Sm2InTe (Cmcm) by r²SCAN -> K_0 61 GPa
Sn2(PO4)2(SO4) (Cc) by r²SCANh (remark: without LO-TO splitting) -> highest phonon wavenumber at q = 0 (without LO–TO splitting) 1280 cm-1
PSe2 (P21) by derived from AMSET without the carriers' screening of phonons (r²SCAN's bands fitted to HSE06's, with spin-orbit coupling), and from the phonons' Boltzmann equation (r²SCAN+rVV10) -> peak n-type ZT at 600 K with the lattice thermal conductivity scaled from 300 K 1.187
monoclinic gallium(III) sulfide (Cc) by ensemble Monte Carlo (on r²SCAN's valleys corrected by HSE06) -> average electron velocity over the first 50 nm at 100 kV/cm 1.61 10⁷ cm/s, electron drift velocity under an applied field of 100 kV/cm 1.31 10⁷ cm/s
Cs3Au7 (Cmmm) by Ziman's formula (on r²SCAN's electron-phonon coupling, with PBEsol's spin-orbit correction) -> (1/ρ)(dρ/dT) of the phonon-limited resistivity at room temperature in r2SCAN with any SOC correction 0.337 % per K
Ba4InSbO8 (Cmmm), (010)-oriented surface by r²SCAN -> ionization energy 3.64 eV
Ca2YSe3 (P-3m1), (10-12)-oriented surface by r²SCAN -> electron work function 2.32 eV
W3B (Cmcm) by r²SCAN -> shear elastic modulus 139 GPa, tensile modulus 365 GPa
SrPrCuGaO5 (Cc) by r²SCAN with independent particles and HSE06's gap, where absorption reaches 1 per μm (remark: by direct transitions alone, 0.72 eV above the indirect gap) -> photon energy at which the absorption coefficient reaches 1 μm⁻¹ 3.79 eV
CaGeO3 wollastonite (P-1) by HSE -> net magnetic moment μ 0.00 μB/atom
Cs4Pt3Hg10 (I4/mmm), (001)-oriented surface by r²SCAN -> electron work function 2.42 eV
Cd2MnTe3 (P3m1) by HSE -> calculated band gap 1.94 eV